crystal  symmetry  system  method  remark  result
a single Nb adatom at a close-packed step of Ag(100)  -  -  r²SCAN+rVV10  the adatom is metastable, as it's lower once it enters or rearranges the surface  energy at the step's foot relative to the terrace -0.546 eV
freestanding ZrO₂ membrane with (111) faces and 6 cation layers, derived from the monoclinic P21/c polymorph  -  unpassivated, 1 Ge on Zr sites per 49 Å² surface cell, dopants in the subsurface cation layer  r²SCAN+rVV10  not checked against measurements  solution energy (taking up rutile GeO2 and giving off monoclinic ZrO2) 0.743 eV per Ge; change on doping in the vacuum-level step (face near the dopants minus far face) 0.13 eV
ceria (CeO₂)  No. 225  substitutional gadolinium on the cerium site  r²SCAN  -  Bader charge of the Gd atom (defect charge +2) 2.21 e; Bader charge of the Gd atom (defect charge +1) 2.22 e; Bader charge of the Gd atom (defect charge -1) 2.22 e
Si₃H₈ adsorbed on Ni-terminated δ-Ni₂Si(100) (axes b < a < c) precovered with 5.7 Cl per nm²  -  lateral cell area: 1.05 nm²  rev-vdW-DF2  an adsorbed state may be short-lived; it may split as it lands  shortest bond from adsorbate Si to surface Ni 2.28 Å; shortest bond from adsorbate H to surface Ni 1.55 Å; longest Si-H bond length within the adsorbate 1.76 Å; Si-Si bond length within the adsorbate 2.35 Å
clean GaAs(001)-c(4×4)β, strained by −3.0% in its plane  -  neutral Sb atom on As's site, lateral cell area of 1.20 nm²  rev-vdW-DF2//r²SCAN+rVV10  r2SCAN+rVV10 missed its lab check  segregation energy from the eighth atomic layer to the top atomic layer (negative if favourable) -0.87 eV; segregation energy from the eighth atomic layer to the second atomic layer (a fourfold site next to two anions) (negative if favourable) -0.40 eV; segregation energy from the eighth atomic layer to the second atomic layer (a threefold site next to one anion) (negative if favourable) -0.54 eV; segregation energy from the eighth atomic layer to the fourth atomic layer (negative if favourable) -0.15 eV; segregation energy from the eighth atomic layer to the sixth atomic layer (negative if favourable) 0.02 eV
amorphous In-Ga-O with In:Ga = 1:2  -  Ga atom (bonded to 5 O; 2.62 Å from the defect) at an O vacancy holding one H (charge -1; as H on metal; the missing O was bonded to 2 In and 1 Ga; nearest metals In at 1.9 Å, In at 1.9 Å, Ga at 1.9 Å, In at 3.3 Å and Ga at 3.5 Å)  LAK on r²SCAN geometries  such values missed their lab check; a learned potential made the glass; metals trap two of the electrons, and in HSE06 such forms are almost never as stable as charge +1; the sign means little, as η is near 1  quadrupole coupling C_Q of ⁷¹Ga -22.3 MHz
vapor-phase conversion of WH₂(O)Cl₂ and AlH₃ into WH₃(O)Cl and AlH₂Cl by exchange of ligands  -  -  ωB97X-D3(BJ)  -  W-H distance (new bond in the first product) 1.69 Å; W-H Mayer bond order (new bond in the first product) 0.95; Hirshfeld charge on the W in the first product 0.56 e; Al-Cl distance (new bond in the second product) 2.10 Å; Al-Cl Mayer bond order (new bond in the second product) 1.18; Hirshfeld charge on the Al in the second product 0.52 e
4H-SiC  -  substitutional oxygen on the carbon site neighboring substitutional titanium on the silicon site, 4H polytype, charge -1, spin 1/2, on the hexagonal site of C and the quasi-cubic site of Si, about Cs symmetry, nucleus: Si with 3 C at 1.88 to 1.93 Å and 1 Ti at 2.61 Å, 2.61 Å from the atom with the most spin  PBEsol on HSE06 geometries  -  net spin on the atom (in its Voronoi cell) 0.030 electrons